amorphous In-Zn oxide (In:Zn = 1:3), In atom (bonded to 4 O at 2.07 to 2.09 Å), defect-free, quenched sample 1 | r2SCAN with semicore states (remark: such values missed their lab check, which had only other elements; a learned potential made the glass; the sign means little, as η is near 1) | ¹¹⁵In quadrupolar coupling constant C_Q: -154 MHz
low-density amorphous structure of InGaZnO4 at 5.53 grams per cubic centimetre, In atom (bonded to 6 O; to 5 O without the defect; 3.25 Å from the defect) at interstitial H (charge -1; as a hydroxyl; nearest metals Ga at 2.6 Å, Ga at 2.7 Å, Zn at 2.8 Å, In at 2.9 Å and In at 3.0 Å) | LAK on r2SCAN geometries (remark: such values missed their lab check, which had only other elements; a learned potential made the glass; metals trap two of the electrons, and in HSE06 such forms are almost never as stable as charge +1; includes a lasting rearrangement of the glass) | ¹¹⁵In quadrupolar coupling constant C_Q: 173 MHz
a-InGaZnO (In:Ga:Zn = 4:2:3), In atom (bonded to 4 O; 3.39 Å from the defect) at an O vacancy holding one H (charge +1; as H on metal; the missing O was bonded to 2 In and 2 Zn; nearest metals In at 2.0 Å, Zn at 2.2 Å, In at 2.3 Å, Zn at 2.6 Å and In at 3.4 Å) | r²SCAN (remark: such values missed their lab check, which had only other elements; a learned potential made the glass) | ¹¹⁵In quadrupolar coupling constant C_Q: -338 MHz | EFG asymmetry parameter η: 0.59
a-InGaZnO (In:Ga:Zn = 1:3:2), In atom (bonded to 6 O at 2.05 to 2.39 Å), defect-free, melt-quenched sample 2 | r²SCAN (remark: such values missed their lab check, which had only other elements; a learned potential made the glass) | ¹¹⁵In quadrupolar coupling constant C_Q: -300 MHz | EFG asymmetry parameter η: 0.86
a-InGaZnO (In:Ga:Zn = 3:1:1), In atom (bonded to 6 O; 3.54 Å from the defect) at an O vacancy (charge 0; the missing O was bonded to 3 In and 1 Ga; nearest metals In at 1.7 Å, Ga at 1.7 Å, In at 2.6 Å, In at 2.8 Å and In at 3.5 Å) | r²SCAN (remark: such values missed their lab check, which had only other elements; a learned potential made the glass) | ¹¹⁵In quadrupolar coupling constant C_Q: -146 MHz | EFG asymmetry parameter η: 0.74
a-InGaZnO (In:Ga:Zn = 4:1:1), In atom (bonded to 5 O; 3.16 Å from the defect) at interstitial H (charge -1; as a hydroxyl; nearest metals Ga at 2.5 Å, Zn at 2.7 Å, In at 2.7 Å, Zn at 3.1 Å and In at 3.2 Å) | LAK on r2SCAN geometries (remark: such values missed their lab check, which had only other elements; a learned potential made the glass; it may ionize in a larger cell; metals trap two of the electrons, and in HSE06 such forms are almost never as stable as charge +1) | ¹¹⁵In quadrupolar coupling constant C_Q: 84 MHz
amorphous ternary oxide containing indium and gallium in a mole ratio of 1 to 5, In atom (with a share of the trapped electrons; neighbours O at 2.12, 2.17, 2.17 and 2.21 Å; nearest metal In at 2.84 Å; 3.59 Å from the defect) at interstitial H (charge -1; as a hydroxyl; nearest metals Ga at 2.6 Å, Ga at 2.6 Å, In at 2.8 Å, Ga at 3.1 Å and Ga at 3.1 Å) | LAK on r2SCAN geometries (remark: such values missed their lab check, which had only other elements; a learned potential made the glass; metals trap two of the electrons, and in HSE06 such forms are almost never as stable as charge +1) | ¹¹⁵In quadrupolar coupling constant C_Q: 227 MHz | EFG asymmetry parameter η: 0.52
amorphous ternary oxide containing indium and gallium in a mole ratio of 3 to 1, In atom (bonded to 6 O at 2.04 to 2.54 Å), defect-free, melt-quenched sample 3 | r2SCAN with semicore states (remark: such values missed their lab check, which had only other elements; a learned potential made the glass) | ¹¹⁵In quadrupolar coupling constant C_Q: -405 MHz
a-InGaZnO (In:Ga:Zn = 2:1:2), In atom (bonded to 5 O and 1 H; to 6 O without the defect; 2.12 Å from the defect) at an O vacancy holding one H (charge +1; as H on metal; the missing O was bonded to 3 In and 1 Ga; nearest metals Ga at 1.9 Å, In at 2.2 Å, In at 2.4 Å, In at 2.5 Å and Ga at 3.4 Å) | HSE06 on r2SCAN geometries (remark: such values missed their lab check, which had only other elements; a learned potential made the glass) | ¹¹⁵In quadrupolar coupling constant C_Q: -195 MHz
a-InGaZnO (In:Ga:Zn = 5:1:6), In atom (bonded to 5 O; 2.72 Å from the defect) at an O vacancy (charge +2; the missing O was bonded to 2 In and 2 Zn; nearest metals Zn at 2.0 Å, Zn at 2.4 Å, In at 2.4 Å, In at 2.7 Å and Zn at 3.0 Å) | r²SCAN (remark: such values missed their lab check, which had only other elements; a learned potential made the glass) | ¹¹⁵In quadrupolar coupling constant C_Q: 331 MHz | EFG asymmetry parameter η: 0.89
a-InGaZnO (In:Ga:Zn = 5:1:3), In atom (bonded to 6 O at 2.04 to 2.49 Å), defect-free, melt-quenched sample 2 | r2SCAN with semicore states (remark: such values missed their lab check, which had only other elements; a learned potential made the glass) | ¹¹⁵In quadrupolar coupling constant C_Q: 312 MHz
amorphous In-Zn oxide (In:Zn = 1:1), In atom (bonded to 5 O; 2.62 Å from the defect) at interstitial H (charge +1; as a hydroxyl; nearest metals Zn at 2.4 Å, In at 2.5 Å, Zn at 2.6 Å, In at 2.6 Å and In at 2.7 Å) | HSE06 on r2SCAN geometries (remark: such values missed their lab check, which had only other elements; a learned potential made the glass) | ¹¹⁵In quadrupolar coupling constant C_Q: 280 MHz
a-InGaZnO (In:Ga:Zn = 10:1:1), In atom (bonded to 6 O at 2.05 to 2.28 Å), defect-free, melt-quenched sample 3 | LAK on r2SCAN geometries (remark: such values missed their lab check, which had only other elements; a learned potential made the glass) | ¹¹⁵In quadrupolar coupling constant C_Q: -245 MHz
amorphous ternary oxide containing indium and gallium in a mole ratio of 2 to 1, In atom (neighbours O at 2.17, 2.23, 2.23, 2.25 and 2.29 Å; H at 1.86 Å; nearest metal In at 3.19 Å; 1.86 Å from the defect) at an O vacancy holding two H (charge 0; as two H on metals; the missing O was bonded to 4 In; nearest metals In at 2.1 Å, In at 2.2 Å, In at 2.6 Å, In at 2.6 Å and In at 3.5 Å) | LAK on r2SCAN geometries (remark: such values missed their lab check, which had only other elements; a learned potential made the glass) | ¹¹⁵In quadrupolar coupling constant C_Q: 132 MHz | EFG asymmetry parameter η: 0.67
amorphous ternary oxide containing indium and gallium in a mole ratio of 1 to 1, In atom (bonded to 6 O; 3.28 Å from the defect) at interstitial H (charge -1; as H on metal; nearest metals Ga at 1.7 Å, In at 2.0 Å, Ga at 2.7 Å, In at 3.3 Å and In at 3.3 Å) | LAK on r2SCAN geometries (remark: such values missed their lab check, which had only other elements; a learned potential made the glass; usually not the lowest form at this charge; the sign means little, as η is near 1) | ¹¹⁵In quadrupolar coupling constant C_Q: 188 MHz
amorphous In2O3, In atom (bonded to 5 O; 2.24 Å from the defect) at interstitial H (charge -1; as a hydroxyl; nearest metals In at 2.2 Å, In at 2.4 Å, In at 2.5 Å, In at 3.0 Å and In at 3.4 Å) | LAK on r2SCAN geometries (remark: such values missed their lab check, which had only other elements; a learned potential made the glass; it may ionize in a larger cell; metals trap two of the electrons, and in HSE06 such forms are almost never as stable as charge +1) | ¹¹⁵In quadrupolar coupling constant C_Q: 308 MHz